First-principles data

When the reaction O-H* + RuCp2 → O-Ru(C5H5)* + CpH (RuCp2 = bis(cyclopentadienyl)ruthenium) at a full inhibitor layer of bis(dimethylamino)dimethylsilane (bound by SiMe2(NMe2)2 + H* → SiC4H12N* + C2H7N; 2.1 per nm²) on amorphous SiO2 with 4.1 OH per nm² (1.45 nm² cell, gas at 10 Pa) is calculated with transition-state theory on r2SCAN+rVV10 (remark: not checked against measurements; one patch of a glass that a learned potential made; the separated products may be too high; the slab has a lower form; with estimated vibrations), the E_A (Arrhenius) for volatile product desorption at 250 °C is 1.11 eV, the log₁₀ of the Arrhenius prefactor for desorption of the gaseous reaction product, in s⁻¹, at 250 °C is 18.0 and the log10 of the rate coefficient for desorption of the gaseous product in s⁻¹ at 250 °C is 7.3.
When the reaction O-H* + RuCp2 → O-Ru(C5H5)* + CpH (RuCp2 = bis(cyclopentadienyl)ruthenium) on amorphous HfO2 with 6.7 OH per nm² (1.19 nm² cell, gas at 10 Pa) is calculated with transition-state theory on rev-vdW-DF2//r2SCAN+rVV10 (remark: not checked against measurements; one patch of a glass that a learned potential made), the E_A (Arrhenius) for volatile product desorption at 250 °C is 1.07 eV and the log10 of the rate coefficient for desorption of the gaseous product in s⁻¹ at 250 °C is 7.7.
When the reaction NH2* + FC6H4NH2 → C6H5FN* + NH3 on a-Si₃N₄ with 4.3 NH₂/nm² and 4.3 NH/nm² (surface cell area 1.16 nm², p = 10 Pa) is calculated with transition-state theory on ωB97M-V//r2SCAN+rVV10 (remark: not checked against measurements; its edge-sharing tetrahedra may be unusually reactive; one patch of a glass that a learned potential made; the slab has a lower form; with estimated vibrations), the E_A (Arrhenius) for volatile product desorption at 250 °C is 0.48 eV and the log10 of the rate coefficient for desorption of the gaseous product in s⁻¹ at 250 °C is 11.6.
When the reaction O-H* + Ru(EtCp)2 → O-Ru(EtCp)* + EtCpH (Ru(EtCp)2 = bis(ethylcyclopentadienyl)ruthenium) at a full inhibitor layer of bis(dimethylamino)dimethylsilane (bound by SiMe2(NMe2)2 + H* → SiC4H12N* + C2H7N; 1.8 per nm²), less one molecule per cell, on a-Al₂O₃ with an OH site density of 7.2 sites/nm² (surface cell area 1.11 nm², p = 10 Pa) is calculated with transition-state theory on optB88-vdW//r2SCAN+rVV10 (remark: not checked against measurements; one patch of a glass that a learned potential made; the slab has a lower form; with estimated vibrations), the E_A (Arrhenius) for volatile product desorption at 250 °C is 1.05 eV and the log10 of the rate coefficient for desorption of the gaseous product in s⁻¹ at 250 °C is 10.1.